At the ωB97X-D3(BJ) level, the pre-reaction complex of the gas-phase protonolysis Al(N(CH₃)₂)3 + N₂H₄ → Al(N(CH₃)₂)2(NH₂NH) + HN(CH₃)₂ (singlet state) shows a r_H–N (bond formed during the reaction) of 2.21 Å and a Mayer bond order for the hydrogen–nitrogen bond established in the course of the reaction of 0.03.